r²SCAN+rVV10 run on PbSbTe (P3m1, no. 156) finished: bulk elastic modulus = 35 GPa
r²SCAN+rVV10 run on NiCoSc2 (Fm-3m, no. 225) finished: bulk elastic modulus = 109 GPa
r2SCAN run on AgCl2 (I41/amd) finished: photon-energy span of the optically clear window above the lowest-lying plasmon mode = 2.85 eV, hyperbolic bandwidth = 1.23 eV, C* value in CIELAB colour space = 41, lightness in CIE L*a*b* colour space = 81, CIELAB a* = -13, b* component in CIE L*a*b* color space = 39
r2SCAN run on AlInZn3O6 (R3m, no. 160) finished: maximum directional lattice thermal conductivity at 300 K from the Boltzmann transport equation with r2SCAN = 30.55 W/m-K, phonon thermal conductivity divided by linear expansion coefficient at 300 K from r2SCAN = 4.91 MW/m
r2SCAN run on SnIrHf (P-62m, no. 189), (20-21) facet finished: specific surface energy = 1.52 J/m²
r²SCAN+rVV10 run on CdSeS (P2_13, no. 198) finished: E_f = -0.47 eV/atom
strained cells' stresses (r²SCAN+rVV10) run on MgBe3Te4 (Pm), temperature: 300, carriers: holes, doping: 19 finished: AMSET input longitudinal modulus = 94 GPa
r²SCAN+U, with HSE06's ε∞ run on calcite-type FeBO3 (R-3c) finished: wavenumber of the highest vibrational mode at the Brillouin zone center with TO–LO splitting = 1377 cm-1
HSE06 run on MgCdSn2P4 (I-4) finished: calculated Eg^dir = 1.72 eV
DD-RSH-CAM with spin-orbit coupling run on Ga3AsS3 (R3m) finished: calculated band gap = 2.20 eV
r²SCAN+rVV10 run on WSeS (Cm) finished: E_f = -0.77 eV/atom
r2SCAN run on Be10O7N2 (R3m, no. 160), (11-26) facet finished: specific surface energy = 1.82 J/m²
HSEsol run on Mn2PbTlSeBr5 (Amm2, no. 38) finished: V/N = 27.4 A^3/atom
r²SCAN+rVV10 run on Sc2LuSe6 (P-3m1, no. 164) finished: net magnetization = 0.00 Bohr magnetons per atom
r2SCAN run on Nb3Ba4O10 (I4/mmm, no. 139) finished: V/N = 14.8 A^3/atom
r2SCAN run on AlHO (Cmmm, no. 65) finished: bulk elastic modulus = 134 GPa